DFT results

Q: What does r2SCAN meta-GGA give for Zr$_{3}$Mg(100) surface [No. 221]?
A: The E$_{surf}$ is 1.6 J/m2.

Q: What does r2SCAN meta-GGA give for the (11-22) surface of Hf4Al3 [P6/mmm]?
A: The E$_{surf}$ is 2.2 J/m2.

Task: estimate the r2SCAN meta-GGA result for UCa$_{3}$O$_{6}$(12$\bar{3}$2) surface [No. 148].
Answer: E$_{surf}$ 1.1 J/m2

Task: estimate the r2SCAN meta-GGA result for Ni$_{7}$B$_{3}$(11$\bar{2}$1) surface [No. 186] (spin-unpolarized).
Answer: E$_{surf}$ 2.6 J/m2

Q: What does r2SCAN meta-GGA give for AgPd$_{4}$(01$\bar{1}$5) surface [No. 166]?
A: The E$_{surf}$ is 1.4 J/m2.

Task: estimate the r2SCAN+rVV10 result for InBiSe$_{3}$(11$\bar{2}$0) surface [No. 160].
Answer: E$_{surf}$ 0.6 J/m2

Q: What does r2SCAN meta-GGA give for AlIrSc(100) surface [No. 62]?
A: The E$_{surf}$ is 1.7 J/m2.

Q: What does r2SCAN meta-GGA give for MnZnSi$_{2}$O$_{6}$(13$\bar{1}$) surface [No. 15]?
A: The E$_{surf}$ is 1.0 J/m2.